DFT results

wurtzite-derived Zn2PN3, gap: HSE06, wavelength: 589, thickness: 500 by r2SCAN with independent particles and HSE06's gap -> variation of the optical absorption onset with polarisation 0.10 eV, optical absorption coefficient α at 589 nm 0.00 per μm, photovoltaic efficiency limit for an absorber thickness of 500 nm 0.0 %, high-frequency dielectric constant ε∞ in the independent-particle approximation 4.59, Abbe's number 40.2
Hf2Te3 (2-1-16) (space group R-3) by r2SCAN+rVV10 -> workfunction 3.94 eV
Ti3Ni4Al2 (space group P-3m1) by r2SCAN -> modulus of rigidity (G) 57 GPa, Young's modulus (Y) 154 GPa
ZrPtSn (space group F-43m) by r2SCAN -> density 10.37 g/cc, E_compound − E_competing phases -267 meV atom⁻¹, E_coh per atom 6.03 eV/atom
Cs4MgF6 (space group R-3c) by r2SCAN+rVV10 -> E_f -3.21 eV/atom
MgCd2(PO4)2 (space group P-1) by r2SCAN+U -> magnetic moment 0.00 μ_B/atom
BaLaO (space group P4/nmm) by r2SCAN+rVV10 -> density 4.22 g/cc, E_compound − E_competing phases 45 meV atom⁻¹, E_coh per atom 5.13 eV/atom, N(EF) 0.57 per eV per atom
Hf4CO (1 1 1) (space group P21/c) by r2SCAN+rVV10 -> workfunction 3.28 eV
Y3Te4 (space group R3m) by vdW-DF-cx -> density 5.75 g/cc, E_compound − E_competing phases 90 meV atom⁻¹, N(EF) 0.28 per eV per atom
DyCu4Zn2 (space group I4/mmm) by r2SCAN -> E_f -0.25 eV/atom
Na3FeO3 (space group P21/c) by r2SCAN (remark: without scattering by spins) -> κph,a (300 K, r2SCAN BTE) 3.30 W/m-K, b-axis lattice thermal conductivity at 300 K from the Boltzmann transport equation with r2SCAN 2.32 W/m-K, c-axis lattice thermal conductivity at 300 K from the Boltzmann transport equation with r2SCAN 3.62 W/m-K, isotopically pure average lattice thermal conductivity at 300 K (r2SCAN, BTE) 2.94 W/m-K, r2SCAN-BTE phonon thermal conductivity at 300 K, maximised over all directions 3.69 W/m-K
Ca2BN (space group P21/c) by HSE06 -> calculated energy band gap 0.00 eV